{"compound": "orthorhombic Ca3CdF8", "space_group": "Cmmm, no. 65", "system": "lattice parameters set to Ca3MgF8 values", "method": "AM05", "calculated band gap Eg [eV]": 5.5}
{"compound": "rhombohedral CdMnTi2O6", "space_group": "R3, no. 146", "system": "+1.5% isotropic strain within the (0001) plane", "method": "PBE", "remark": "doubtful", "calculated band gap Eg [eV]": 1.5}